formula  space group  theory  result
Y2Pd3GaAl4 intermetallic  P-4m2  r2SCAN  bulk modulus 109 GPa
PuPdPb intermetallic  P63/mmc  r2SCAN  volume 22 Å³ per atom
Li3Sc2HfS6  C2/m  r2SCAN  formation energy -1.9 eV per atom
La12Cu5Sn intermetallic  Immm  r2SCAN  mean Bader charge (La) 0.76 e; mean Bader charge (Cu) -1.43 e; mean Bader charge (Sn) -1.95 e
Ag3IF2  C2/m  r2SCAN  formation energy -0.9 eV per atom
Ti2Fe2Ni2GaAl  P-4m2  r2SCAN  bulk modulus 166 GPa
EuMnH5  Pnma  r2SCAN  formation energy -0.4 eV per atom
Lu4Al2O9  P21/c  r2SCAN  elastic constant (C46) 4.0 GPa
Bi2O9Se2  P-1  r2SCAN  mean Bader charge (Bi) 2.11 e; mean Bader charge (Se) 2.98 e; mean Bader charge (O) -1.13 e
Nb3AsTe3  P63/m  r2SCAN  resistivity times mean free path along worst axis 86.9 ×10⁻¹⁶ Ω m²
TaRu2 intermetallic  Cmmm  r2SCAN  unscreened plasma energy of free electrons 6.36 eV; least unscreened plasma energy over polarisations 4.77 eV; lowest plasmon 10.63 eV; sunlight absorbed by an opaque piece 35 %; daylight through a 10 nm film 14 %; width of hyperbolic range 0.00 eV
NaBrF6  R-3  r2SCAN  nearest neighbours (Br–F) 1.88 Å; nearest neighbours (Na–F) 2.30 Å
Sn2AgSbSe4  P2/m  r2SCAN+rVV10  electrons per atom (filled shells, Ag 4d) 9.9; band centre from the Fermi level (filled shells, Ag 4d) -3.87 eV; electrons per atom (filled shells, Sn 5s) 1.9; band centre from the Fermi level (filled shells, Sn 5s) -6.21 eV; electrons per atom (filled shells, Sn 5p) 1.8; electrons per atom (filled shells, Sb 5s) 1.9
FrPdTe  C2/m  r2SCAN+rVV10  field gradient Vzz (Fr) -11.4 ×10²¹ V/m²; field gradient's asymmetry (Fr) 0.13; field gradient Vzz (Pd) 4.63 ×10²¹ V/m²; field gradient's asymmetry (Pd) 0.82; quadrupole coupling size (Pd) 73.8 MHz; highest NQR line (Pd) 20.1 MHz
CoPt7  Fm-3m  r2SCAN  reflectance (450 nm) 69 %; reflectance (550 nm) 73 %; reflectance (633 nm) 75 %; reflectance (650 nm) 76 %
BaCrOsO6  P312  r2SCAN  net magnetic moment 0.0 μB per atom
BiAsO4  I41/a  r2SCAN  elastic constant (C11) 215 GPa; elastic constant (C12) 144 GPa; elastic constant (C13) 100 GPa; elastic constant (C33) 186 GPa; elastic constant (C44) 40.3 GPa; elastic constant (C66) 75.7 GPa
Ca4Pt3Au  P4/mmm  r2SCAN  states at the Fermi level per eV per atom of its element (Ca 3d) 0.15; states at the Fermi level per eV per atom of its element (Pt 5d) 0.086; states at the Fermi level per eV per atom of its element (Au 5d) 0.024
RhNaSeS  R3m  r2SCAN  formation energy -0.9 eV per atom
Lu2CuB4O10  P21/c  r2SCAN  elastic constant (C44) 131 GPa; elastic constant (C55) 117 GPa; elastic constant (C66) 102 GPa; elastic constant (C15) 11.1 GPa; elastic constant (C25) 3.5 GPa; elastic constant (C35) 1.0 GPa
Ba2Zn4Ga  P21/m  r2SCAN  mean Bader charge (Ba) 1.15 e; mean Bader charge (Zn) -0.40 e; mean Bader charge (Ga) -0.72 e
MnPd12Au5  C2/m  r2SCAN  states at the Fermi level per eV per atom of its element (Mn 3d) 0.099; states at the Fermi level per eV per atom of its element (Pd 4d) 1.12; states at the Fermi level per eV per atom of its element (Au 5d) 0.32
rubidium cerium yttrium sulfide (Rb3CeY2S6)  C2/m  r2SCAN+rVV10  site moments (Ce) 0.99 μB
La6Ru2In  C2/m  r2SCAN  field gradient Vzz (Ru) 14.8 ×10²¹ V/m²; field gradient's asymmetry (Ru) 0.07; quadrupole coupling size (Ru) 165 MHz; highest NQR line (Ru) 49.4 MHz; field gradient Vzz (In) -3.78 ×10²¹ V/m²; field gradient's asymmetry (In) 0.56